Task: estimate the one-shot HSE06 on r²SCAN+rVV10 orbitals and geometries result for a free-standing (-111) film of 5 cation layers cut from monoclinic (P21/c) ZrO2 (with 3 H2O taken up on each face per 44 Å² cell) (remark: not checked against measurements; sensitive to the arrangement of H; the k-mesh can miss a band edge).
Answer: ionisation energy (mean of both faces) 6.96 eV, electron affinity (mean of both faces) 1.56 eV and calculated band gap (counting any surface states) 5.41 eV

Q: What does one-shot HSE06 on r²SCAN+rVV10 orbitals and geometries give for a substrate-free Hf0.5Zr0.5O2 film with a thickness of 5 cation layers, cut parallel to the (111) plane of the polar Pca21 crystal (polar axis c, Hf and Zr in alternate planes, with 1 × (O replaced by 2 Cl) on each face per 45 Å² cell) (remark: not checked against measurements; it may have no barrier to the lower form; only metastable; the k-mesh can miss a band edge)?
A: The ionisation energy (polarization's positive face) is 6.41 eV, the ionisation energy (polarization's negative face) is 8.61 eV, the electron affinity (polarization's positive face) is 2.68 eV, the electron affinity (polarization's negative face) is 4.89 eV and the calculated band gap (counting any surface states) is 3.73 eV.

Task: estimate the r²SCAN+rVV10 result for a free-standing (201) film of 3 cation layers cut from antipolar orthorhombic (Pbca) HfO2 (indexed on a 10.0 × 5.2 × 5.0 Å cell, bare) (remark: not checked against measurements; the film left that phase as it relaxed, and what it became depends on the search; the k-mesh can miss a band edge).
Answer: ionisation energy (mean of both faces) 6.92 eV, electron affinity (mean of both faces) 2.37 eV and calculated band gap (counting any surface states) 4.55 eV